GGA-PBEsol gives Pb4O2TeSe (No. 38) (remark: doubtful: the gap is so narrow that the bands may be inverted) a hole mass (harmonic mean over directions) of 0.404 m_e.
rMGGAC gives 4H-SiC (P63mc) (+1.2% shear strain between [1-100] and [0001]) a hole mass (harmonic mean over directions) of 0.701 m_e. When unstrained SiC (4H, P63mc) is measured, the hole mass is 1 m_e (density-of-states).
mBEEF predicts that Kr (krypton) (No. 225) (at 8 gigapascals) (remark: doubtful) has a hole mass (harmonic mean over directions) of 1.087 m_e.
r2SCAN+D3(BJ) gives C9H9ClN2O2 (P-1) (+1.6% biaxial strain in the (001) plane) a hole mass (harmonic mean over directions) of 2.709 m_e, an energy relative to the unstrained cell of 0.251 meV/atom and a mean in-plane stress, positive in tension of 0.270 GPa.
GGA-PBEsol gives LiCa2AgCl6 (No. 146) (remark: doubtful) a hole mass (harmonic mean over directions) of 3.498 m_e.
GGA-PBEsol predicts that GdNbO4 (gadolinium niobate) (No. 88) (remark: doubtful) has a hole mass (harmonic mean over directions) of 1.946 m_e.
GGA-PBEsol predicts that alpha-quartz germanium dioxide (No. 152) (under uniaxial strain of -3% in the [0001] direction) (remark: doubtful) has a hole mass (harmonic mean over directions) of 3.803 m_e.
AM05 gives KHBr2 (No. 166) a hole mass (harmonic mean over directions) of 1.636 m_e, a shear modulus (Hill average) of 1.63 GPa, a Young's modulus (Hill average) of 4.58 GPa, an elastic constant C11 of 9.75 GPa and an elastic constant C12 of 6.05 GPa.